Computed values

KRbSr2Cl6 (Cmmm) | PET-MAD-S 1.6 (machine-learned potential) (remark: doubtful: the cell and its end members may not have kept one structure) | E_mix (ref. RbSrCl3 and KSrCl3, both P4/mbm) 0.544 meV/atom